gamma-AlTi, K incorporated on the Ti sublattice, 1 in 16; hybrid DFT (HSE06); density of electronic states g(E) within roughly 0.4 eV on either side of the Fermi level 0.580 states/eV per atom
Sr8Ca (I4/mmm); hybrid DFT (HSE06); theoretical E_gap 0.00 eV
Mn4FeGe3 (P-31m), point defect Fe_Ge^{0}, 32-atom cell; DFT (LDA); density of electronic states g(E) within roughly 0.4 eV on either side of the Fermi level 0.629 states/eV per atom; DOS spin polarization near EF -31.99 %; cell spin magnetic moment 58.75 μ_B; maximum site-projected spin moment 3.584 μ_B
SrPtZn(11-20) surface (P-6m2), 4.3 Å film; hybrid DFT (HSE06); theoretical E_gap 0.00 eV
RuAl2 (Fddd), point defect In_Ru, 1 in 8; DFT (r2SCAN); cell length a 4.726 Å; unit-cell edge length b 8.083 Å; cell length c 8.994 Å; average distance from the dopant site to its 10 nearest neighbors 2.762 Å; change in cell volume per atom 4.158 %
WPt3Ni (C2/c), (110) surface, 8.4 Å film; WC; vacuum work function 4.84 eV
W7Ag(010) surface (Cmmm), 11.1 Å film; DFT (r2SCAN); vacuum work function 4.77 eV
InGeTe3 (R-3), 2D form, 2 layers; HSEsol; theoretical min. direct gap 1.383 eV
WRh3 (P6_3/mmc), point defect Ta_W, 1 in 6; PBEsol+DMFT; maximum long-time d-shell magnetic moment in the paramagnetic phase 0.096 μ_B; highest instantaneous on-site magnetic moment of the d electrons 1.278 μ_B
Fe2Co2Al7 (C2/m); HSE03; net magnetization 0.55 μB/atom
CaPtPdGa2 (I-4m2), point defect Vac_Ca^{0}, 25-atom cell; DFT (r2SCAN); average outward relaxation of the first-neighbor shell around the defect -0.007 Å; largest displacement of a host atom 0.095 Å
Cd4MnS4Se(100) surface (I-4), 13.8 Å film; DFT-PBEsol; net magnetization 0.50 μB/atom